r²SCAN run on MgNi2Ge (space group Cmcm) finished: plasma frequency ωp = 4.20 eV, root mean square (RMS) electron velocity on the Fermi surface = 5.37 ×10⁵ m/s, ρ0 × λ = 16.3 ×10⁻¹⁶ Ω m², lowest plasma frequency ωp = 3.26 eV, maximum plasma energy ħω_p = 5.15 eV, resistivity–mean free path product along the best axis = 11.3 ×10⁻¹⁶ Ω m²
r²SCAN+U shifted to the HSE06 gap run on V2O3F3 (space group P1) finished: n(589 nm) at 54° from the a axis = 2.07, n(589 nm) at 18° from the b axis = 2.20, RI at 589 nm (26° from the c axis) = 2.38
r²SCAN run on BaSrAgGe3 (space group Fmmm) finished: formation energy from the elements = -0.60 eV/atom
r²SCAN run on Nb3MoGa2C2 (space group P3m1) finished: electronic DOS at the Fermi energy = 0.40 per eV per atom
r²SCAN+rVV10 run on CaLa2Te4 (space group I-42d) finished: G-modulus = 26.1 GPa, modulus of elasticity = 66.4 GPa, Poisson's ratio = 0.27, calculated density = 6.13 g/cc, B = 48.5 GPa, universal anisotropy index A^U = 0.35
r²SCAN+rVV10 shifted to the HSE06 gap run on C14H20O6 (space group P-1) finished: RI at 589 nm (43° from the c axis) = 1.49, n(589 nm) at 53° from the a axis = 1.64, n(589 nm) at 47° from the a axis = 1.81
r²SCAN run on Ti4IrBi2 (space group I4/mcm) finished: mean Bader effective charge QB of Ti = 1.19 e, mean Bader effective charge QB of Ir = -2.22 e, mean Bader effective charge QB of Bi = -1.27 e
r²SCAN+rVV10 run on PoBr (space group C2/m) finished: mean Bader effective charge QB of Po = 0.49 e, mean Bader effective charge QB of Br = -0.49 e